DFT results

According to SevenNet-l3i5+D3(BJ) (machine-learned potential), bromoform (CHBr3) (P63) (at 1.5 GPa) has a softest optical mode frequency at q = 0 (negative if unstable) of 28.66 1/cm. According to PET-OMat-S (machine-learned potential), Cs3Rb2CuSbP (#160) has a softest optical mode frequency at q = 0 (negative if unstable) of 38.09 1/cm.